TASK predicts that InLaS2 [R-3m, No. 166] has a calculated E_g^dir of 2.790 eV.